At the DFT-r2SCAN level, Ir2LiTa [Fm-3m, No. 225] shows a density of 16.62 g/cm³, an energy above competing phases of -134 meV/atom, a cohesive energy of 6.62 eV/atom and a states at Fermi level of 0.05 per eV per atom. At the r²SCAN+U level, rhodium orthovanadate [Cm, No. 8] (nonmagnetic calculation) shows a density of 5.94 g/cm³. At the rev-vdW-DF2 level, Y2Te3 [C2/m] shows a formation energy of -1.39 eV/atom. According to DFT-r2SCAN, a (213)-oriented BBe2LiO4 surface [I-4, No. 82] has a surface energy of 1.44 J/m2.